Calculated properties

Y2Cu4ZnGe3 (P-4m2)
functional: r2SCAN
Re ε$_{r}$ at 633 nm wavelength: -0.04
absorptive part ε$_{2}$ of the complex permittivity for 633 nm light: 12

La$_{6}$Ge$_{2}$AsS$_{3}$ (C2/m, monoclinic)
functional: r2SCAN+rVV10
Re ε$_{r}$ at 633 nm wavelength: 4.9
absorptive part ε$_{2}$ of the complex permittivity for 633 nm light: 6.8

CaCo$_{3}$Ga$_{2}$ (P6/mmm, hexagonal)
functional: r2SCAN
Re ε$_{r}$ at 633 nm wavelength: -3.6
absorptive part ε$_{2}$ of the complex permittivity for 633 nm light: 18

Sc6RhAl5 (Cmmm)
functional: r2SCAN
Re ε$_{r}$ at 633 nm wavelength: -0.21
absorptive part ε$_{2}$ of the complex permittivity for 633 nm light: 24

NiPtGa (Pnma, orthorhombic)
functional: r2SCAN
Re ε$_{r}$ at 633 nm wavelength: -4.6
absorptive part ε$_{2}$ of the complex permittivity for 633 nm light: 22

In$_{4}$Ga$_{5}$Sn (P4/nmm, tetragonal)
functional: r2SCAN
Re ε$_{r}$ at 633 nm wavelength: -35
absorptive part ε$_{2}$ of the complex permittivity for 633 nm light: 27

GeNb$_{2}$Se$_{6}$ (C2/m, monoclinic)
functional: r2SCAN+rVV10
Re ε$_{r}$ at 633 nm wavelength: 7.3
absorptive part ε$_{2}$ of the complex permittivity for 633 nm light: 10

Sr$_{2}$CaInO (P4/mmm, tetragonal)
functional: r2SCAN+rVV10
Re ε$_{r}$ at 633 nm wavelength: 5.9
absorptive part ε$_{2}$ of the complex permittivity for 633 nm light: 8.8

NiPtGa$_{4}$ (P4/mmm, tetragonal)
functional: r2SCAN
Re ε$_{r}$ at 633 nm wavelength: -9.5
absorptive part ε$_{2}$ of the complex permittivity for 633 nm light: 7.1

CoNi (P-3m1, trigonal)
functional: r2SCAN
Re ε$_{r}$ at 633 nm wavelength: -14
absorptive part ε$_{2}$ of the complex permittivity for 633 nm light: 30

SrNiCuSi$_{2}$ (I-4m2, tetragonal)
functional: r2SCAN
Re ε$_{r}$ at 633 nm wavelength: -0.12
absorptive part ε$_{2}$ of the complex permittivity for 633 nm light: 7.4

Ba$_{5}$ScS$_{6}$ (C2/m, monoclinic)
functional: r2SCAN+rVV10
Re ε$_{r}$ at 633 nm wavelength: 3.8
absorptive part ε$_{2}$ of the complex permittivity for 633 nm light: 0.27

LaIrZn$_{3}$ (Cmcm, orthorhombic)
functional: r2SCAN
Re ε$_{r}$ at 633 nm wavelength: -8.2
absorptive part ε$_{2}$ of the complex permittivity for 633 nm light: 18

CaMgAu (I4/mmm)
functional: r2SCAN
Re ε$_{r}$ at 633 nm wavelength: -16
absorptive part ε$_{2}$ of the complex permittivity for 633 nm light: 13

RhIrPt (P3m1, trigonal)
functional: r2SCAN
Re ε$_{r}$ at 633 nm wavelength: -28
absorptive part ε$_{2}$ of the complex permittivity for 633 nm light: 29

Y4InSn3 (Pmm2)
functional: r2SCAN
Re ε$_{r}$ at 633 nm wavelength: 8.5
absorptive part ε$_{2}$ of the complex permittivity for 633 nm light: 15